DFT results

Sc2Hf2O7 (space group C2/m), on the lattice of In2Hf2O7 by DFT-HSE06 → mean distance to the nearest neighbour 1.993 Å, mean distance from the Sc site to its 6 nearest neighbours 2.195 Å
Ga2AsSb (space group Cm), +3% uniaxial strain along [100], other dimensions held by DFT-r2SCAN → mean distance to the nearest neighbour 2.530 Å, shortest distance from Sb to its first shell of neighbours 2.631 Å, longest distance from Sb to its first shell of neighbours 2.686 Å
In7P2As2Sb3 (space group #160), +2.4% uniaxial strain along [0001], other dimensions held by DFT-r2SCAN → mean distance to the nearest neighbour 2.684 Å, shortest distance from P to its first shell of neighbours 2.593 Å, longest distance from P to its first shell of neighbours 2.669 Å
TaTiN2 (space group #31), on the lattice of TaWN2 by DFT-r2SCAN → mean distance to the nearest neighbour 2.002 Å, mean distance from the Ti site to its 4 nearest neighbours 2.026 Å
FeAuF6 (space group #148), +1.6% biaxial strain in the (10-10) plane, other dimensions held by DFT-HSE06 → mean distance to the nearest neighbour 1.946 Å, shortest distance from Fe to its first shell of neighbours 1.921 Å, longest distance from Fe to its first shell of neighbours 1.927 Å
Co2Si (space group #225), on the lattice of Ir2Si by DFT-PBEsol → mean distance to the nearest neighbour 2.423 Å, mean distance from the Co site to its 4 nearest neighbours 2.423 Å
Mg2C3 (space group #58), -3.6% biaxial strain in the (001) plane, other dimensions held by DFT-r2SCAN → mean distance to the nearest neighbour 1.640 Å, shortest distance from C to its first shell of neighbours 1.313 Å, longest distance from C to its first shell of neighbours 1.313 Å
LaZrN2 (space group #166), on the lattice of YZrN2 by DFT-r2SCAN → mean distance to the nearest neighbour 2.300 Å, mean distance from the La site to its 6 nearest neighbours 2.504 Å
Cd3Zn3S2Te4 (space group #156), +1.12% shear strain between [1-100] and [0001] by DFT-HSE06 → mean distance to the nearest neighbour 2.590 Å, shortest distance from Cd to its first shell of neighbours 2.532 Å, longest distance from Cd to its first shell of neighbours 2.839 Å
LaRh2NiB (space group P4/mmm), on the lattice of ScRh2NiB by DFT-r2SCAN → mean distance to the nearest neighbour 2.154 Å, mean distance from the La site to its 12 nearest neighbours 2.842 Å
ordered Sc0.5Al0.5N (space group #141), -4.5% biaxial strain in the (110) plane, other dimensions held by DFT-HSE06 → mean distance to the nearest neighbour 1.943 Å, shortest distance from Sc to its first shell of neighbours 2.095 Å, longest distance from Sc to its first shell of neighbours 2.136 Å
CuZnBi (space group #216), on the lattice of CuSnBi by DFT-PBEsol → mean distance to the nearest neighbour 2.847 Å, mean distance from the Zn site to its 4 nearest neighbours 2.847 Å